1. K2GeAs2 (space group Ibam): r2SCAN+rVV10 bulk modulus B_0 24 GPa
2. Sc3IrAl3Si2 (space group P-62m): DFT-r2SCAN bulk modulus B_0 120 GPa
3. AuPt31S32 (space group Immm): DFT-r2SCAN bulk modulus B_0 142 GPa
4. NaGeN (space group P63mc): DFT-r2SCAN bulk modulus B_0 80 GPa
5. NiRb2O2 (space group I4/mmm): r2SCAN+U+rVV10 bulk modulus B_0 33 GPa
6. V7Nb6 (space group R-3m): DFT-r2SCAN bulk modulus B_0 190 GPa
7. NiIn36Te17Se18 (space group P3m1): r2SCAN+rVV10 bulk modulus B_0 25 GPa
8. Pb3NiHf5 (space group P63/mcm): r2SCAN+rVV10 bulk modulus B_0 119 GPa